ordered W0.5Mo0.5O3 in Amm2, no. 38, sheet, 2L / rev-vdW-DF2 (remark: doubtful) / work function φ 8.14 eV
ordered Sc0.8In0.2N in Immm, no. 71 / PBE / a 3.230 angstrom / b 4.559 angstrom / lattice constant c 16.09 angstrom / crystallographic density D_x 5.113 g cm⁻³ / mean nearest-neighbour distance 2.245 angstrom / minimum atomic pair distance r_min 2.219 angstrom